* Cu4ScY2Ge2Si2 (space group No. 71): r²SCAN yttrium electric field gradient (V_zz) 3.40 ×10²¹ V/m², (V_xx − V_yy)/V_zz at the Y site 0.06, scandium electric field gradient (V_zz) -1.53 ×10²¹ V/m², (V_xx − V_yy)/V_zz at the Sc site 0.67, magnitude of C_Q(Sc) 8.15 MHz, highest zero-field quadrupole resonance frequency of the Sc nuclei 1.66 MHz
* LiSr2CN2Br3 (space group No. 227): r²SCAN lithium electric field gradient (V_zz) 0.00 ×10²¹ V/m², strontium electric field gradient (V_zz) -5.55 ×10²¹ V/m², (V_xx − V_yy)/V_zz at the Sr site 0.00, magnitude of C_Q(Sr) 40.9 MHz, highest zero-field quadrupole resonance frequency of the Sr nuclei 6.82 MHz, carbon electric field gradient (V_zz) -4.28 ×10²¹ V/m²